Computed values

ordered W0.75Mo0.25Se0.5Te1.5 (space group P3m1) | rVV10 | mean atomic volume 25.2 Å^3/atom